Compound, Symmetry, System, Functional, Result
cubic Laves phase TaCr2, -, "substitutional Pt impurity at the Ta site (Pt_Ta), 1-in-8 replacement", DFT (PBEsol), D(E) averaged from about 0.4 eV below to about 0.4 eV above EF 1.009 states/eV per atom
orthorhombic Cl2 H2 Mn1 O1, Pnma, "(100)-oriented surface, 4.4 Å thick", PBEsol+DMFT, computed bandgap 4.87 eV